## trigonal mercury telluride (HgTe) in P3221, ε = -3.6% along [0001], all other strain components zero
PBEsol results
median energy of the optical transitions: 2.148 eV
energy relative to the unstrained cell: 7.215 meV/atom
uniaxial stress, positive in tension: -2.174 GPa

## orthorhombic AlScGa4Y2N8 in Amm2, uniaxial strain ε = -2% along [001]
PBEsol results
median energy of the optical transitions: 5.793 eV
energy relative to the unstrained cell: 0.763 meV/atom
uniaxial stress, positive in tension: -0.822 GPa

## monoclinic HSbTe2 in C2/m
rev-vdW-DF2 results
median energy of the optical transitions: 2.371 eV

## orthorhombic In5As3S3 in Pmm2
r2SCAN results
median energy of the optical transitions: 4.489 eV

## monoclinic Al3Ga2P5 in Cm, ε = +1.5% along [100], all other strain components zero
N12 results
median energy of the optical transitions: 4.724 eV

## orthorhombic GaY3O6 in Cmc21, at 10 GPa
HLE17 results
median energy of the optical transitions: 10.00 eV

## tetragonal VTaP2O10 in P4mm
PBEsol results
median energy of the optical transitions: 6.001 eV

## orthorhombic Ge3Si3C2 in Pmm2, uniaxial strain ε = -3.6% along [001]
r2SCAN results
median energy of the optical transitions: 4.611 eV
energy relative to the unstrained cell: 11.01 meV/atom
uniaxial stress, positive in tension: -5.932 GPa

## trigonal BiMgCsCl6 in P312, at 3 GPa
N12 results
median energy of the optical transitions: 8.739 eV

## monoclinic Ag4C4N4Te3S in Pm
TASK results
median energy of the optical transitions: 6.478 eV

## cubic GaKFr2Cl6 in Fm-3m
PBEsol results
median energy of the optical transitions: 9.321 eV
Poisson's ratio (Hill average): 0.295
longitudinal speed of sound in a polycrystal: 2.816 km/s
transverse speed of sound in a polycrystal: 1.517 km/s
elastic Debye temperature: 161.5 K

## AlBiTe in Pnma
r2SCAN results
median energy of the optical transitions: 3.620 eV

## tetragonal SnRaLiNaSe4 in I-4, (001) plane strained biaxially by -2.4%
PBEsol results
median energy of the optical transitions: 5.041 eV
energy relative to the unstrained cell: 7.086 meV/atom
mean in-plane stress, positive in tension: -1.656 GPa

## tetragonal Ba2SH2 in I4/mmm
TASK results
median energy of the optical transitions: 7.907 eV

## rhombohedral BiOsCa2O6 in R-3, (0001) plane strained biaxially by -1%
HSE12 results
remark: doubtful: the result may have an error that comes from the set-up or the analysis
median energy of the optical transitions: 7.424 eV

## orthorhombic Al2In3P3Sb2 in Imm2
r2SCAN results
median energy of the optical transitions: 4.152 eV